Calculated properties

crystal, system, method, net unpaired spin inside the atomic Voronoi polyhedron [electrons]
monoclinic hafnium oxide, "substitutional strontium impurity at the hafnium site neighboring a copper interstitial, charge +2, spin 1/2, about C1 symmetry, nucleus: Hf with 7 O at 2.03 to 2.26 Å, 3.12 Å from the atom with the most spin", PBEsol on HSE06 geometries, -0.003